According to r²SCAN+rVV10, a film of NdSb (100) (Fm-3m) on In6WO12 (11-20) (R-3) (remark: this method failed a lab check: work of separation) has a work of separation of 1.32 J/m².

According to r²SCAN+rVV10, a film of GeSb2Te4 (0001) (R-3m) on BaF2 (111) (Fm-3m) has a work of separation of 0.300 J/m², a shortest interatomic distance across the interface of 3.50 Å and an interfacial dipole of 0.0586 eV.

According to r²SCAN+rVV10, a film of Ca2SiO4 (110) (Pnma) on SiO2 (01-11) (P3_221), fit 4 has a work of separation of 0.273 J/m², a shortest interatomic distance across the interface of 1.75 Å and an interfacial dipole of -1.72 eV.

According to r²SCAN+rVV10, a film of Mg (10-10) (P6_3/mmc) on BaMg2As2 (10-11) (P-3m1) (remark: this method failed a lab check: work of separation) has a work of separation of 0.692 J/m².

According to r²SCAN+rVV10, a film of RbLaO2 (10-14) (R-3m) on ZrO2 (110) (Fm-3m), fit 2 has a work of separation of 1.69 J/m², a shortest interatomic distance across the interface of 2.14 Å and an interfacial dipole of -2.81 eV.

At the r²SCAN+rVV10 level, a film of Ru7B3 (0001) (P6_3mc) on V2AlC (0001) (P6_3/mmc) shows a work of separation of 5.94 J/m², a shortest interatomic distance across the interface of 2.40 Å and a work function difference (film minus the substrate) of -0.169 eV.

According to r²SCAN+rVV10, P63/mmc Lu(10-10) on P-4m2 Ga2AsP(100) [zincblende (110)] (remark: this method failed a lab check: work of separation) has a work of separation of 2.54 J/m².

According to r²SCAN+rVV10, Pb(001) on NaTaO3(001) (orthorhombic perovskite structure) (remark: this method failed a lab check: a work of adhesion's change between two substrates) has a work of separation of 0.370 J/m², a W_adh (upper limit 2 × metal surface energy) of 0.374 J/m² and a Young's contact angle of 101 °.

At the r²SCAN+rVV10 level, a film of CaCN2 (01-12) (R-3m) on SrAu2O4 (112) (I4_1/a) shows a work of separation of 1.23 J/m², a shortest interatomic distance across the interface of 1.46 Å and an interfacial dipole of -1.86 eV.

According to r²SCAN+rVV10, a film of Gd3BiO3 (100) (C2/m) on CuInSe2 (110) (I-42d) has a work of separation of 1.10 J/m², a shortest interatomic distance across the interface of 2.65 Å and an interfacial dipole of -1.55 eV.

At the r²SCAN+rVV10 level, a film of Sn (100) (I4_1/amd) on ThNi2 (10-10) (P6/mmm) shows a work of separation of 2.97 J/m², a shortest interatomic distance across the interface of 2.46 Å and a work function difference (film minus the substrate) of -0.667 eV.

According to r²SCAN+rVV10, a film of MgWO4 (110) (P2/c) on HfO2 (110) (Pca2_1) has a work of separation of 3.02 J/m², a shortest interatomic distance across the interface of 1.97 Å and an interfacial dipole of 0.682 eV.

According to r²SCAN+rVV10, Au(001) on V2C(110) (ζ-Fe2N structure) has a work of separation of 3.29 J/m², a W_adh (upper limit 2 × metal surface energy) of 2.79 J/m², a Young's contact angle of 0 ° and an equilibrium interfacial distance d0 of 1.75 Å.

According to r²SCAN+rVV10, the Ti (0001)/Ti2N (101) interface has a work of separation of 4.03 J/m², a W_adh (upper limit 2 × metal surface energy) of 4.03 J/m², a Young's contact angle of 47.4 ° and an equilibrium interfacial distance d0 of 1.65 Å.

At the r²SCAN+rVV10 level, a film of GaAs (110) (F-43m) on Ca2SiO4 (100) (Pnma) shows a work of separation of 0.456 J/m², a shortest interatomic distance across the interface of 1.97 Å and an interfacial dipole of 1.73 eV.

At the r²SCAN+rVV10 level, a film of Pd (100) (Fm-3m) on Gd2BiO2 (001) (I4/mmm) shows a work of separation of 3.75 J/m², a shortest interatomic distance across the interface of 3.04 Å and a work function difference (film minus the substrate) of 1.21 eV.

According to r²SCAN+rVV10, 2L-TaFeTe3 (remark: this method failed a lab check: work of separation) has a work of separation of 0.338 J/m².

According to r²SCAN+rVV10, a film of Bi2Se3 (0001) (R-3m) on ZrGeTe4 (010) (Cmc2_1) has a work of separation of 0.193 J/m², a shortest interatomic distance across the interface of 3.36 Å and an interfacial dipole of 0.190 eV.

According to r²SCAN+rVV10, a film of GeAsSe (001) (Pnna) on Bi12GeO20 (100) (I23) has a work of separation of 0.354 J/m², a shortest interatomic distance across the interface of 2.76 Å and an interfacial dipole of 0.250 eV.

At the r²SCAN+rVV10 level, a film of IrO2 (110) (P4_2/mnm) on PtSe2 (0001) (P-3m1) shows a work of separation of 0.824 J/m², a shortest interatomic distance across the interface of 1.84 Å and a work function difference (film minus the substrate) of 1.17 eV.

At the r²SCAN+rVV10 level, a film of CoSi2 (110) (Fm-3m) on HgCdTe2 (112) (P-4m2) [zincblende (110)] (remark: this method failed a lab check: work of separation) shows a work of separation of 1.18 J/m².

At the r²SCAN+rVV10 level, a film of ZnSnP2 (110) (I-42d) on CuInS2 (110) (I-42d) shows a work of separation of 1.64 J/m², a shortest interatomic distance across the interface of 2.23 Å and an interfacial dipole of -0.0362 eV.

At the r²SCAN+rVV10 level, Fm-3m Pd(110) on P4/mmm TiAl(110), fit 2 shows a work of separation of 4.50 J/m², a shortest interatomic distance across the interface of 2.30 Å and a work function difference (film minus the substrate) of 0.695 eV.

According to r²SCAN+rVV10, a film of TiSi2 (010) (Cmcm) on SnSe (111) (Cmcm) (remark: this method failed a lab check: work of separation) has a work of separation of 1.59 J/m².

At the r²SCAN+rVV10 level, a film of Pt2Ge3 (100) (Pnma) on Ru (0001) (P6_3/mmc) shows a work of separation of 3.57 J/m², a shortest interatomic distance across the interface of 2.48 Å and a work function difference (film minus the substrate) of -0.356 eV.

At the r²SCAN+rVV10 level, a film of TbZn (110) (Pm-3m) on Cr3C (010) (Pnma), fit 2 shows a work of separation of 3.80 J/m², a shortest interatomic distance across the interface of 2.51 Å and a work function difference (film minus the substrate) of -1.07 eV.

According to r²SCAN+rVV10, a film of Fe (110) (Im-3m) on Ra (110) (Im-3m) has a work of separation of 2.00 J/m², a shortest interatomic distance across the interface of 3.01 Å and a work function difference (film minus the substrate) of 2.70 eV.

At the r²SCAN+rVV10 level, a film of YPO4 (100) (I4_1/amd) on MoSe2 (0001) (P6_3/mmc) shows a work of separation of 0.358 J/m², a shortest interatomic distance across the interface of 3.06 Å and an interfacial dipole of 0.188 eV.

According to r²SCAN+rVV10, a film of HfSiO4 (100) (I4_1/amd) on WSe2 (0001) (P6_3/mmc) has a work of separation of 0.379 J/m², a shortest interatomic distance across the interface of 3.04 Å and an interfacial dipole of 0.180 eV.